First-principles data

Within PBEsol, tetragonal LuScSi (space group I4/mmm) is found to have a crystal density of 6.524 g/cc, a ⟨d_NN⟩ of 2.851 Å, an a-axis length of 4.107 Å, a c-axis length of 14.97 Å and a mean distance d_avg of the 5 nearest atoms from the Lu site of 2.960 Å. hexagonal SrPt2Al9 (space group P6/mmm) was studied in r²SCAN, where its crystal density equals 5.191 g/cc, its ⟨d_NN⟩ equals 2.615 Å, its a-axis length equals 8.147 Å, its c-axis length equals 4.010 Å and its mean distance d_avg of the 9 nearest atoms from the Pt site equals 2.570 Å. Within r²SCAN, orthorhombic Rh3NiGa2 (space group Cmmm) is found to have a crystal density of 10.66 g/cc, a ⟨d_NN⟩ of 2.553 Å, an a-axis length of 4.188 Å, a b-axis lattice constant of 12.61 Å, a c-axis length of 2.990 Å and a mean distance d_avg of the 12 nearest atoms from the Ni site of 2.697 Å. rhombohedral NbBTe (space group R-3m) was studied in r²SCAN+D3(BJ), where its crystal density equals 7.621 g/cc, its ⟨d_NN⟩ equals 2.381 Å, its a-axis length equals 3.311 Å, its c-axis length equals 31.85 Å and its mean distance d_avg of the 3 nearest atoms from the Te site equals 2.800 Å. Within r²SCAN, SrTiO3 (space group P21/m) is found to have a crystal density of 3.711 g/cc, a ⟨d_NN⟩ of 1.956 Å, an a-axis length of 5.824 Å, a b-axis lattice constant of 3.870 Å, a c-axis length of 7.843 Å and a β (conventional cell) of 111.7 degrees. Experiment gives SrTiO3 (isometric, Pm-3m) a density of 5.13 g/cm³ (single crystal). Within r²SCAN, rhombohedral LiNbSe3 (space group R3c) is found to have a crystal density of 4.974 g/cc, a ⟨d_NN⟩ of 2.471 Å, an a-axis length of 6.617 Å, a c-axis length of 17.79 Å and a mean distance d_avg of the 4 nearest atoms from the Se site of 2.667 Å. Within r²SCAN, orthorhombic ZrPtPdAu (space group Pmmm) is found to have a crystal density of 14.39 g/cc, a ⟨d_NN⟩ of 2.809 Å, an a-axis length of 3.961 Å, a b-axis lattice constant of 3.985 Å, a c-axis length of 4.310 Å and a mean distance d_avg of the 12 nearest atoms from the Pt site of 2.890 Å. Within PBEsol, trigonal YNaSe2 (space group P-3m1) is found to have a crystal density of 4.411 g/cc, a ⟨d_NN⟩ of 2.897 Å, an a-axis length of 4.042 Å, a c-axis length of 7.180 Å and a mean distance d_avg of the 6 nearest atoms from the Na site of 3.046 Å.